1. Li4Pt3Si (space group R32): HSE06 with spin–orbit coupling undoped conductivity σ along lattice vector a divided by scattering time τ at 300 K 200 ×10¹⁸ per Ω m s, undoped conductivity σ along lattice vector a divided by scattering time τ at 600 K 210 ×10¹⁸ per Ω m s, undoped conductivity σ along lattice vector a divided by scattering time τ at 900 K 210 ×10¹⁸ per Ω m s, relaxation-time-normalized electrical conductivity of the undoped crystal parallel to the c axis at 300 K 180 ×10¹⁸ per Ω m s, relaxation-time-normalized electrical conductivity of the undoped crystal parallel to the c axis at 600 K 170 ×10¹⁸ per Ω m s, relaxation-time-normalized electrical conductivity of the undoped crystal parallel to the c axis at 900 K 170 ×10¹⁸ per Ω m s
2. C4KLaN8Si (space group P21212): r²SCAN (remark: signs depend on the cell's orientation) linear electrooptic coefficient r41 (electronic only) 0.46 pm/V, linear electrooptic coefficient r52 (electronic only) 0.62 pm/V, linear electrooptic coefficient r63 (electronic only) 0.42 pm/V
3. gamma-Mg2O4Si: r²SCAN one-dimensional r.m.s. amplitude of vibration of magnesium atoms at 298 K 0.064 angstrom, one-dimensional r.m.s. amplitude of vibration of silicon atoms at 298 K 0.051 angstrom, one-dimensional r.m.s. amplitude of vibration of oxygen atoms at 298 K 0.062 angstrom
4. melilite-type Ba2MnO7Si2, T = 600 K: r2SCAN+U cubic anharmonicity of the forces at classical thermal amplitudes as a percentage of the harmonic term 21, percentage share of four-phonon interactions in the scattering of heat-conducting phonons 12, off-diagonal contribution to lattice thermal conductivity in percent 29